| crystal | space group | case | functional | remark | result | experiment |
|---|---|---|---|---|---|---|
| cadmium zinc selenide (CdZn3Se4) | No. 8 | P = 12 GPa | LDA | - | harmonic average of the effective mass of holes over crystal directions 0.272 m0 | - |
| WMo3O12 | Pm | +3.6% shear strain between [100] and [001] | rev-vdW-DF2 | doubtful | harmonic average of the effective mass of holes over crystal directions 1.841 m0 | - |
| lithium zinc phosphate | No. 82 | +2% axial strain along [001] at fixed cross-section | PBE | - | harmonic average of the effective mass of holes over crystal directions 2.857 m0 | - |
| Zn2SeTe | P3m1 | - | WC | - | harmonic average of the effective mass of holes over crystal directions 0.161 m0 | - |
| hafnium zirconium tin oxide (HfZrSnO6) | No. 156 | P = 15 GPa | PBE | - | harmonic average of the effective mass of holes over crystal directions 0.971 m0 | - |
| SnGeSiS6 | Cc | -3% biaxial strain in the (001) plane | LAK | - | harmonic average of the effective mass of holes over crystal directions 1.127 m0 | - |
| sodium perrhenate | No. 88 | - | r2SCAN+rVV10 | - | harmonic average of the effective mass of holes over crystal directions 3.047 m0 | - |
| yttrium scandium indium nitride (Y2ScInN4) | No. 10 | - | PBE | - | harmonic average of the effective mass of holes over crystal directions 0.412 m0 | - |
| YInSi2O7 | C2 | - | WC | doubtful | harmonic average of the effective mass of holes over crystal directions 2.451 m0 | - |
| lead hafnium titanium oxide (Pb2HfTiO6) | No. 225 | +1% (001) biaxial strain | LDA | - | harmonic average of the effective mass of holes over crystal directions 0.415 m0; energy difference ΔE with respect to the unstrained lattice 2.798 meV/atom; mean in-plane stress σ_∥ (positive = tensile) 3.802 GPa | - |
| CdBaOSe | No. 63 | - | LDA | - | harmonic average of the effective mass of holes over crystal directions 0.389 m0 | - |
| Zr3Se5S | - | sheet | revTPSS | - | harmonic average of the effective mass of holes over crystal directions 0.199 m0 | - |
| cubic perovskite yttrium orthoaluminate | - | - | optB88-vdW | - | harmonic average of the effective mass of holes over crystal directions 0.754 m0; polycrystalline shear modulus in the Voigt-Reuss-Hill approximation 145.4 GPa; VRH-averaged elastic modulus E 353.1 GPa; stiffness matrix element C11 381.9 GPa; stiffness matrix element C12 118.0 GPa | - |
| SnSe | Cmcm | - | vdW-DF-C09 | doubtful | harmonic average of the effective mass of holes over crystal directions 0.142 m0 | SnSe (orthorhombic, distorted NaCl, Pnma): hole mass = 0.15 m_e |
| cubic perovskite cesium tin tribromide | - | +0.5% (110) biaxial strain | PBEsol | doubtful: the gap is so narrow that the bands may be inverted | harmonic average of the effective mass of holes over crystal directions 0.028 m0 | - |
| Al4Se3S | P3m1 | -1.5% biaxial strain in the (0001) plane | revPBE+D3(BJ) | - | harmonic average of the effective mass of holes over crystal directions 0.439 m0; energy difference ΔE with respect to the unstrained lattice 4.443 meV/atom; mean in-plane stress σ_∥ (positive = tensile) -1.938 GPa | - |